DFT results

We ran r2SCAN molecular dynamics on one impact of a neutral 50 eV Ar atom on clean (110) surface of molybdenum (incident at 55° from the normal, on a line that passes 1.26 Å from Mo at the top and 1.00 Å from Mo at the top, slab at 0 K, depths below the host's highest atom, negative above it) (remark: one trajectory, not a mean) and found that its depth of the projectile (at 26 fs) is -1.81 Å, its depth of the projectile (at 30.4 fs) is -1.47 Å, its depth of the projectile (at 40.1 fs) is -1.10 Å, its depth of the projectile (at 45.5 fs) is -1.16 Å, its depth of the projectile (at 51.7 fs) is -1.59 Å and its depth of the projectile (at 68.1 fs) is -3.19 Å. When one impact of a neutral 50 eV Ar atom on clean (100) surface of copper (incident along the normal, on a line that passes 0.95 Å from Cu at the top and 1.75 Å from Cu at the top, slab at 0 K, depths below the host's highest atom, negative above it) is calculated with r2SCAN molecular dynamics (remark: one trajectory, not a mean), the depth of the projectile (at 0.8 fs) is -3.87 Å, the depth of the projectile (at 5 fs) is -3.22 Å, the depth of the projectile (at 9.2 fs) is -2.57 Å, the depth of the projectile (at 13.4 fs) is -1.92 Å, the depth of the projectile (at 17.7 fs) is -1.27 Å and the depth of the projectile (at 21.7 fs) is -0.78 Å. When one impact of a neutral 25 eV Ar atom on clean (100) surface of TiN (incident along the normal, aimed at a point 0.1 Å from the middle of the widest gap between the top atoms, on a line that passes 1.40 Å from N at the top and 1.58 Å from N at the top, slab at 0 K, depths below the host's highest atom, negative above it) is calculated with r2SCAN molecular dynamics (remark: one trajectory, not a mean), the depth of the projectile (at 1.2 fs) is -3.82 Å, the depth of the projectile (at 7.1 fs) is -3.17 Å, the depth of the projectile (at 13 fs) is -2.52 Å, the depth of the projectile (at 19 fs) is -1.87 Å, the depth of the projectile (at 25.5 fs) is -1.23 Å and the depth of the projectile (at 32.4 fs) is -0.74 Å. We ran r2SCAN molecular dynamics on one impact of a neutral 25 eV Ar atom on β-Si3N4(0001) surface with 6.0 OH/nm² and 6.0 NH/nm² (incident along the normal, aimed at a point 0.1 Å from the highest Si atom, on a line that passes 0.96 Å from O 1.2 Å above the top and 1.84 Å from H 1.1 Å above the top, slab at 0 K, depths below the host's highest atom, negative above it) (remark: one trajectory, not a mean) and found that its depth of the projectile (at 38.8 fs) is -1.28 Å, its depth of the projectile (at 61.3 fs) is -1.44 Å, its depth of the projectile (at 79.3 fs) is -2.04 Å, its depth of the projectile (at 94.2 fs) is -2.65 Å, its depth of the projectile (at 107.4 fs) is -3.23 Å and its depth of the projectile (at 120.9 fs) is -3.85 Å. We ran r2SCAN molecular dynamics on one impact of a neutral 5 eV H atom on non-crystalline Al2O3 with F, in reconstructed form (incident along the normal, aimed at a point 0.1 Å from the highest Al atom, on a line that passes 0.84 Å from F 1.3 Å above the top and 0.10 Å from Al at the top, slab at 0 K, depths below the host's highest atom, negative above it) (remark: one trajectory, not a mean; a learned potential made the glass) and found that its depth of the projectile (at 12.2 fs) is -1.15 Å, its depth of the projectile (at 14.7 fs) is -1.25 Å, its depth of the projectile (at 19.2 fs) is -1.62 Å, its depth of the projectile (at 23.8 fs) is -2.16 Å, its depth of the projectile (at 26.1 fs) is -2.51 Å and its depth of the projectile (at 30.5 fs) is -3.23 Å. We ran r2SCAN molecular dynamics on one impact of a neutral 25 eV Cl atom on m-HfO2(-111) fluorinated to 18.3 F atoms/nm² (incident along the normal, aimed at a point 0.1 Å from the highest Hf atom, on a line that passes 0.54 Å from F 1.8 Å above the top and 0.10 Å from Hf at the top, slab at 0 K, depths below the host's highest atom, negative above it) (remark: one trajectory, not a mean) and found that its depth of the projectile (at 0.8 fs) is -4.94 Å, its depth of the projectile (at 6.2 fs) is -4.31 Å, its depth of the projectile (at 11.6 fs) is -3.68 Å, its depth of the projectile (at 17.3 fs) is -3.06 Å, its depth of the projectile (at 21.1 fs) is -2.71 Å and its depth of the projectile (at 25.4 fs) is -2.41 Å.